Simulation summary

Compound, Symmetry, Theory, Shear modulus [GPa], Young's modulus [GPa]
orthorhombic CdAg2GeS4, #33, r2SCAN+rVV10, 14, 40